Simulation summary

Crystal & Space group & Functional & ε_2^inter(0.5 eV) & ε_2^inter(0.75 eV) & ε_2^inter(1 eV) & ε_2^inter(1.25 eV) & ε_2^inter(1.5 eV) & ε_2^inter(2 eV) \\
\hline
Ba3Pt2Au3 & Cmcm & r²SCAN & 28 & 26 & 17 & 13 & 15 & 11 \\